First-principles data

HSE06-D3(BJ)//r2SCAN+rVV10 with a CCSD(T) cluster correction predicts that the etch step (*O)2SiF2 + CH3F(g) → (*O)SiF3 + *OCH3 (CH3F breaking the Si-O back bond) on amorphous SiO2 with 4.1 F per nm² (at the Si that starts bonded to F at 1.56, F at 1.58, O at 1.60 and O at 1.61 Å, whose 1.61 Å bond breaks, 1.45 nm² cell) (remark: r2SCAN+rVV10 missed its lab check on barriers; one patch of a glass that a learned potential made; one site of one small amorphous model; the surface is metastable, as it has a lower form) has an energy barrier from the adsorbed reactants to the transition state of 2.66 eV, a barrier height relative to the separated reactants of 2.38 eV, an energy barrier for the reverse reaction of 2.68 eV and an effective barrier (largest energy rise from an earlier to a later state along the pathway) of 2.66 eV.